* WIr8 [I4/mmm], (001) surface, 7.7 Å film: HISS computed band gap 0.00 eV
* Ru3Ga2Al [Cmmm], (010) surface, thickness t = 6.3 Å: TM computed band gap 0.00 eV
* MgY2Ag [P4/mmm], (110) surface, thickness t = 13.0 Å: HSE06 computed band gap 0.00 eV
* KVSe2 [P63/mmc]: HSE06 computed band gap 0.38 eV
* Ba2OHI [C2/m]: HSE06 computed band gap 4.21 eV
* Pd2Au2Bi, thin film exposing the (100) face, thickness ≈ 14 Å, indices referred to the ordered cell, Cu substituted for the outermost Au: optPBE-vdW computed band gap 0.00 eV
* Ti2Rh3Cu, (10-10) film, about 7 Å thick ({211} on the underlying cubic axes), with Au for the outermost Cu: HSE06 computed band gap 0.00 eV
* Co2Pt2Cu [Imm2], (010) surface, 5.4 Å film: r2SCAN computed band gap 0.00 eV
* NiAuIn2, thin film exposing the (11-20) face, slab thickness of about 8 Å: HSE06 computed band gap 0.00 eV
* Ru2Rh3Pt4 [C2/m], (100) surface, thickness t = 16.4 Å: HSE06 computed band gap 0.00 eV
* LaYTaNbO8 [C2]: optB88-vdW computed band gap 3.50 eV
* ZrCuGa [F-43m], (110) surface, thickness t = 6.3 Å: HSE06 computed band gap 0.00 eV
* VSnS4 [Imma]: HSEsol computed band gap 0.00 eV
* Y2ScAu [Imm2], (100) surface, thickness t = 10.7 Å: v2-sregTM computed band gap 0.00 eV
* Cu7GaSi2 [I4/mmm], (100) surface, thickness t = 7.9 Å: PBEsol computed band gap 0.00 eV
* La8Ag2Al [C2/m]: HISS computed band gap 0.00 eV